## Pd15AuIn4 (P4/mmm)
DFT (r2SCAN) results
L* (CIELAB colour): 83
redness (a*): -4
b* coordinate in CIELAB colour space: 5
chroma (C*ab): 7

## Ca2AgGe (calcium silver germanide) (Fm-3m)
DFT (r2SCAN) results
L* (CIELAB colour): 78
redness (a*): 3
b* coordinate in CIELAB colour space: -1
chroma (C*ab): 3

## Cs2BiTe3 (cesium bismuth telluride) (Cmcm)
r2SCAN+rVV10 results
L* (CIELAB colour): 60
redness (a*): 16
b* coordinate in CIELAB colour space: -6
chroma (C*ab): 17

## Ca-Cu compound Ca2Cu3 (Immm)
DFT (r2SCAN) results
L* (CIELAB colour): 81
redness (a*): 3
b* coordinate in CIELAB colour space: 8
chroma (C*ab): 9

## Ag5Ge (Cmmm)
DFT (r2SCAN) results
L* (CIELAB colour): 88
redness (a*): 0.00
b* coordinate in CIELAB colour space: 3
chroma (C*ab): 3

## Nb-V-W compound NbV4W5 (P4/mmm)
DFT (r2SCAN) results
L* (CIELAB colour): 80
redness (a*): 0.00
b* coordinate in CIELAB colour space: 1
chroma (C*ab): 1

## Hf-Mn-Rh compound Hf3Mn2Rh (P4/mmm)
DFT (r2SCAN) results
L* (CIELAB colour): 76
redness (a*): 2
b* coordinate in CIELAB colour space: 0.00
chroma (C*ab): 2

## Y-Ag-In compound YAgIn2 (P4/mmm)
DFT (r2SCAN) results
L* (CIELAB colour): 83
redness (a*): -2
b* coordinate in CIELAB colour space: 1
chroma (C*ab): 2